Simulation summary

compound & system & theory & remark & EB(O 1s) (adsorbate-free surface E_vac = 0, calibrated to one experimental line) [eV] \\
\hline
H-terminated Ge(100)-(2×1) (one H per dimer atom) & O atom (in OH; bonded to H, and to Ge of the surface) of reacted atomic O (turned into OH (with H from the slab, on Ge)), at a coverage of 0.78/nm² & HSE06 ΔSCF on r2SCAN+rVV10 geometries & other products may be lower & 535.89 \\